Simulation summary

polar orthorhombic (Pca21) ZrO₂ with Te on 3.12% of the cation sites, zero stress, single Zr₃₁TeO₆₄ SQS, homogeneous polarization switching via the tetragonal phase; DFT (PBEsol) (remark: not checked against measurements); polarization reversal barrier: 47.6 meV per formula unit; relative energy of the reversed state (initial state = 0, dopants not redistributed): 0.2 meV per formula unit; spontaneous polarization Ps (half the switched charge along c): 52.4 μC/cm²
gaseous IrMe(CO)3⁺, doublet, cation of: tricarbonyl(methyl)iridium; ωB97X-D3(BJ); vibrational zero-point energy: 1.693 eV
TiCl₄* + AlH₂* ⟶ AlH₂Cl* + TiCl₃* step at the Al-terminated γ-TiAl (110) slab; harmonic transition-state theory on rev-vdW-DF2 (remark: this method missed its lab check on barriers); log10 of the forward rate constant in site⁻¹ s⁻¹ at 200 °C and unit coverages: 8.7; log10 of the forward rate constant in site⁻¹ s⁻¹ at 300 °C and unit coverages: 9.5; log10 of the forward rate constant in site⁻¹ s⁻¹ at 400 °C and unit coverages: 10.0
amorphous MoO3 with 4.1 OH per nm² (a model of molybdenum's native oxide), reaction O-H* + SiMe3(NMe2) → O-SiMe3* + HNMe2 (SiMe3(NMe2) = (dimethylamino)trimethylsilane), 1.46 nm² cell; rev-vdW-DF2//r²SCAN+rVV10 (remark: not checked against measurements; one patch of a glass that a learned potential made); reaction energy from the separated reactants to the separated products: -0.95 eV